r2SCAN+D3(BJ) gives Cl substituting for Se (site 6 of 6) in SnPt3S2Se6 [P3m1] (16.7% Cl) a unit-cell parameter a of 3.701 Å, a lattice constant c of 21.94 Å, a ⟨dNN⟩ (dopant site, 3-fold coordination) of 2.605 Å and a relative variation of the volume per atom of 0.331 %.